Simulation summary

| formula | case | method | remark | Arrhenius activation energy of the reaction from the adsorbed state (400 °C) [eV] | log10 of the prefactor of the reaction from the adsorbed state in s⁻¹ (400 °C) | log10 of the rate constant of the reaction from the adsorbed state in s⁻¹ (400 °C) | log10 of the reverse rate constant in s⁻¹ (400 °C) | log10 of the reaction probability per collision (400 °C) |
|---|---|---|---|---|---|---|---|---|
| amorphous SiO2 with 4.1 OH per nm² | reaction [C2H5O]* + MoO2Cl2 → Cl* + [C2H5O]MoO2Cl at a full inhibitor layer of ethanol (bound by EtOH + OH* → C2H5O* + H2O; 3.4 per nm²), 1.45 nm² cell, gas at 10 Pa | transition-state theory on r2SCAN+rVV10 | not checked against measurements; an unconfirmed saddle; one patch of a glass that a learned potential made; the slab has a lower form; with estimated vibrations | 1.03 | 11.6 | 3.9 | 9.7 | -9.4 |